First-principles data

Formula, Theory, Ni-C distance in the transition state (breaking bond) [Å], Magnitude of the transition state's imaginary frequency (rigid slab) [cm-1], Net Bader charge on the adsorbate in the transition state [e], Zero-point correction to the forward barrier [eV]
reaction NiCp(NO)* → Ni(NO)* + (Cp)* on Al/Ni-terminated NiAl(110), rev-vdW-DF2, 2.85, 75, -2.33, -0.10